Simulation summary

| formula | symmetry | case | theory | remark | result |
|---|---|---|---|---|---|
| V₂Pd₃(110) surface | No. 139 | film 3.8 angstroms in thickness | MACE-MPA-0 (machine-learned potential) | - | surface energy 1.87 J m-2 |
| silver zinc tin sulfide | No. 121 | Mn incorporated on the Ag sublattice (MnAg), 1 out of 8 | r²SCAN | doubtful: the moment doesn't fit the electron count, so bands are partly filled on this k-mesh | net μ_spin per cell 4.606 Bohr magnetons; highest spin magnetic moment among all atomic sites 4.324 Bohr magnetons |
| Ra2ScSbO6 | Fm-3m | Se substituting for O, 16.7% Se | DD-RSH-CAM | - | computed maximum gap around the Fermi energy 2.977 eV; computed highest occupied to lowest unoccupied eigenvalue gap 2.977 eV |
| Rh₃Ga(100) surface | No. 59 | film 8.7 angstroms in thickness | r²SCAN | - | vacuum work function 4.82 eV |
| Sr₂Pd(100) surface | No. 140 | film 11.1 angstroms in thickness | HSE06 | - | computed E_g 0.00 eV |
| Br₄ICl₃ | No. 44 | - | HSE06+D3(BJ) | doubtful: it includes the strain energy of another functional's geometry | alloy formation enthalpy from the Cmcm parent compounds BrCl and BrI -17.89 meV per atom |
| Fe₄Co₄PtNi(010) surface | No. 38 | film 3.6 angstroms in thickness | BLYP | - | vacuum work function 3.96 eV |
| Pt₂NiZn | No. 139 | - | TM | doubtful: it includes the strain energy of another functional's geometry | formation energy per atom -0.32 eV/atom |